DFT results

BiOI(001)/Ba2ZrO4(001) was studied in r²SCAN+rVV10, where its work of separation equals 0.318 J/m², its minimum interfacial distance equals 3.82 Å and its dipole-induced potential shift at the interface equals 1.08 eV.

TiS2(0001)/MgTe(10-10) was studied in r²SCAN+rVV10, where its work of separation equals 0.376 J/m², its minimum interfacial distance equals 2.52 Å and its dipole-induced potential shift at the interface equals 0.267 eV.

Within r²SCAN+rVV10, LaCuOS(102)/TlBr(110), coincidence cell 2 is found to have a work of separation of 0.768 J/m², a minimum interfacial distance of 2.51 Å and a dipole-induced potential shift at the interface of -0.0183 eV.

ZnGeAs2(110)/BaSnO3(110) was studied in r²SCAN+rVV10, where its work of separation equals 1.34 J/m², its minimum interfacial distance equals 1.86 Å and its dipole-induced potential shift at the interface equals 0.813 eV.